Compound	Case	Method	Remark	Change in the vacuum energy level from the adsorbate-free to the adsorbate-covered surface [eV]
pristine (001) facet of m-ZrO2	reacted EtSH (split into C2H5S (on Zr) and H (on O)), adsorption density 0.93 nm⁻²	r²SCAN on r²SCAN+rVV10 geometries	the surface is metastable, as it has a lower form; other products may be lower	-0.30
silanol-terminated SiO2 (α-cristobalite, (101) face) with 4.9 single ≡Si–OH sites per nm²	adsorbed product of the step O-VO(OiPr)2* + H → O-VO(OiPr)(OCMe2)* + H2 (earlier: VO(OiPr)3 binds at O-H and loses OiPr as iPrOH), adsorption density 0.61 nm⁻²	r²SCAN on r²SCAN+rVV10 geometries	the product may have lower forms	-0.38
hydroxylated (001) surface of monoclinic HfO2 with 7.6 bridging OH groups per nm²	intact adsorbed CO2, adsorption density 0.95 nm⁻²	r²SCAN on r²SCAN+rVV10 geometries	a bond of the surface opens	0.65
OH-terminated β-Ga2O3(010) with 5.8 terminal and 5.8 bridging hydroxyls per nm²	adsorbed product of the step O-H* + AlMe2(OiPr) → O-AlMe(OiPr)* + CH4, adsorption density 0.73 nm⁻²	r²SCAN on r²SCAN+rVV10 geometries	the product may have lower forms	-0.15
clean AlN(10-10)	intact adsorbed SiH2I2, adsorption density 1.08 nm⁻²	r²SCAN on r²SCAN+rVV10 geometries	at best metastable, as a reacted form is lower	0.22
amorphous Si3N4 bearing 4.3 NH2 groups and 4.3 NH groups per square nanometer	intact adsorbed acetic acid, adsorption density 0.86 nm⁻²	r²SCAN on r²SCAN+rVV10 geometries	one small patch, and a learned potential made the glass; the surface is metastable, as it has a lower form	0.38